crystal & case & method & remark & result \\
\hline
a-In–Ga–Zn–O with cation ratio In:Ga:Zn = 5:1:6 & Zn atom (neighbours O at 1.90, 1.94 and 1.99 Å; H at 1.81 Å; nearest metal Zn at 2.88 Å; 1.74 Å from the defect) at an O vacancy holding one H (charge +1; as H on metal; the missing O was bonded to 2 In and 2 Zn; nearest metals Zn at 1.7 Å, In at 2.0 Å, In at 2.6 Å, Zn at 2.8 Å and Zn at 3.0 Å) & HSE06 on r2SCAN geometries & such values missed their lab check; a learned potential made the glass & ⁶⁷Zn NQCC (C_Q) 26.2 MHz; asymmetry parameter of the nuclear quadrupole interaction 0.22 \\
amorphous Ga-Zn-O with Ga:Zn = 5:1 & Zn atom (bonded to 5 O; to 4 O without the defect; 2.50 Å from the defect) at interstitial H (charge -1; as a hydroxyl; nearest metals Ga at 2.2 Å, Zn at 2.5 Å, Ga at 2.5 Å, Ga at 2.7 Å and Ga at 3.1 Å) & HSE06 on r2SCAN geometries & such values missed their lab check; a learned potential made the glass; metals trap two of the electrons; includes a lasting rearrangement of the glass & ⁶⁷Zn NQCC (C_Q) 21.9 MHz \\
a-In–Ga–Zn–O with cation ratio In:Ga:Zn = 1:4:1 & Zn atom (bonded to 4 O at 1.91 to 2.01 Å), pristine structure from quench run 3 & r2SCAN with semicore states & such values missed their lab check; a learned potential made the glass & ⁶⁷Zn NQCC (C_Q) -17.1 MHz \\
amorphous In-Zn oxide (In:Zn = 1:5) & Zn atom (bonded to 4 O; 3.90 Å from the defect) at interstitial H (charge -1; as H on metal; nearest metals Zn at 1.7 Å, Zn at 1.7 Å, Zn at 2.6 Å, In at 2.6 Å and In at 3.3 Å) & LAK on r2SCAN geometries & such values missed their lab check; a learned potential made the glass; usually not the lowest form at this charge & ⁶⁷Zn NQCC (C_Q) 21.2 MHz \\
amorphous In-Zn-O with In:Zn = 2:1 & Zn atom (bonded to 4 O; 3.58 Å from the defect) at an O vacancy holding one H (charge +1; as H on metal; the missing O was bonded to 1 In and 2 Zn; nearest metals Zn at 1.9 Å, In at 1.9 Å, Zn at 2.4 Å, In at 3.4 Å and In at 3.5 Å) & HSE06 on r2SCAN geometries & such values missed their lab check; a learned potential made the glass & ⁶⁷Zn NQCC (C_Q) -16.1 MHz \\
a-In–Ga–Zn–O with cation ratio In:Ga:Zn = 2:1:2 & Zn atom (bonded to 4 O; 3.76 Å from the defect) at an O vacancy (charge +2; the missing O was bonded to 2 In and 1 Ga; nearest metals Ga at 2.0 Å, In at 2.4 Å, In at 2.4 Å, Zn at 3.1 Å and Ga at 3.3 Å) & HSE06 on r2SCAN geometries & such values missed their lab check; a learned potential made the glass & ⁶⁷Zn NQCC (C_Q) 25.6 MHz \\
amorphous Ga-Zn oxide (Ga:Zn = 1:5) & Zn atom (bonded to 4 O at 1.94 to 2.10 Å), defect-free, quenched sample 7 & r2SCAN with semicore states & such values missed their lab check; a learned potential made the glass; the sign means little, as η is near 1 & ⁶⁷Zn NQCC (C_Q) 26.9 MHz \\
amorphous Ga-Zn-O with Ga:Zn = 1:1 & Zn atom (bonded to 5 O at 1.97 to 2.48 Å), pristine structure from quench run 7 & LAK on r2SCAN geometries & such values missed their lab check; a learned potential made the glass; the sign means little, as η is near 1 & ⁶⁷Zn NQCC (C_Q) 14.9 MHz \\
a-In–Ga–Zn–O with cation ratio In:Ga:Zn = 1:3:6 & Zn atom (bonded to 4 O; 2.77 Å from the defect) at an O vacancy holding two H (charge 0; as two H on metals; the missing O was bonded to 4 Zn; nearest metals Zn at 1.8 Å, Zn at 2.1 Å, Zn at 2.4 Å, Zn at 2.8 Å and Ga at 3.4 Å) & LAK on r2SCAN geometries & such values missed their lab check; a learned potential made the glass & ⁶⁷Zn NQCC (C_Q) 39.4 MHz \\
amorphous In-Zn-O with In:Zn = 1:2 & Zn atom (neighbours O at 1.95, 1.97 and 1.98 Å; H at 1.65 Å; nearest metal In at 2.87 Å; 1.64 Å from the defect) at interstitial H (charge -1; as H on metal; nearest metals Zn at 1.6 Å, In at 2.2 Å, Zn at 2.4 Å, Zn at 3.1 Å and In at 3.3 Å) & LAK on r2SCAN geometries & such values missed their lab check; a learned potential made the glass; usually not the lowest form at this charge & ⁶⁷Zn NQCC (C_Q) -12.8 MHz; asymmetry parameter of the nuclear quadrupole interaction 0.65 \\
amorphous In-Ga-Zn oxide (In:Ga:Zn = 2:1:3) & Zn atom (bonded to 4 O; 3.69 Å from the defect) at an O vacancy holding two H (charge +2; as one H on metal and a hydroxyl; the missing O was bonded to 4 In; nearest metals In at 2.2 Å, In at 2.2 Å, In at 2.5 Å, Zn at 3.0 Å and In at 3.1 Å) & HSE06 on r2SCAN geometries & such values missed their lab check; a learned potential made the glass; includes a lasting rearrangement of the glass & ⁶⁷Zn NQCC (C_Q) 27.3 MHz \\
a-In–Ga–Zn–O with cation ratio In:Ga:Zn = 1:1:4 & Zn atom (bonded to 4 O and 1 H; to 4 O without the defect; 2.17 Å from the defect) at interstitial H (charge -1; as H on metal; nearest metals Zn at 1.9 Å, In at 1.9 Å, Zn at 2.2 Å, Zn at 2.5 Å and Zn at 3.2 Å) & HSE06 on r2SCAN geometries & such values missed their lab check; a learned potential made the glass; usually not the lowest form at this charge; includes a lasting rearrangement of the glass & ⁶⁷Zn NQCC (C_Q) -11.4 MHz \\
amorphous In-Zn-O with In:Zn = 1:1 & Zn atom (bonded to 4 O; 2.74 Å from the defect) at interstitial H (charge -1; as a hydroxyl; nearest metals Zn at 2.3 Å, In at 2.5 Å, Zn at 2.5 Å, Zn at 2.7 Å and In at 3.0 Å) & HSE06 on r2SCAN geometries & such values missed their lab check; a learned potential made the glass; it may ionize in a larger cell; metals trap two of the electrons, and in HSE06 such forms are almost never as stable as charge +1; includes a lasting rearrangement of the glass & ⁶⁷Zn NQCC (C_Q) 29.1 MHz \\
a-In–Ga–Zn–O with cation ratio In:Ga:Zn = 2:3:1 & Zn atom (neighbours O at 1.94, 1.99, 2.02 and 2.08 Å; nearest metal Ga at 3.08 Å; 3.8 Å from the defect) at an O vacancy (charge +2; the missing O was bonded to 1 In, 2 Ga and 1 Zn; nearest metals In at 2.0 Å, Ga at 2.0 Å, Zn at 2.2 Å, Ga at 2.4 Å and Ga at 3.4 Å) & HSE06 on r2SCAN geometries & such values missed their lab check; a learned potential made the glass; includes a lasting rearrangement of the glass & ⁶⁷Zn NQCC (C_Q) 22.5 MHz; asymmetry parameter of the nuclear quadrupole interaction 0.63 \\
amorphous Ga-Zn oxide (Ga:Zn = 1:2) & Zn atom (bonded to 4 O at 1.93 to 1.99 Å) (the lower in coupling of 2 such), defect-free, quenched sample 6 & r2SCAN with semicore states & such values missed their lab check; a learned potential made the glass; the sign means little, as η is near 1 & ⁶⁷Zn NQCC (C_Q) -13.0 MHz \\
InGaZnO$_{4}$ (amorphous, low density, 5.53 g/cm³) & Zn atom (bonded to 4 O; 3.98 Å from the defect) at an O vacancy with one H 4.3 Å away (charge +1; as H on metal; the missing O was bonded to 3 Ga and 1 Zn; the metals nearest to the vacant site are Ga at 2.1 Å, Zn at 2.2 Å, Ga at 2.4 Å, Ga at 2.5 Å and Ga at 3.1 Å) & LAK on r2SCAN geometries & such values missed their lab check; a learned potential made the glass; the structure isn't a minimum in HSE06 & ⁶⁷Zn NQCC (C_Q) -27.2 MHz \\